orthorhombic Ba<sub>2</sub>CdTe<sub>3</sub> in Pnma; r2SCAN+rVV10; bulk modulus B<sub>0</sub> 33 GPa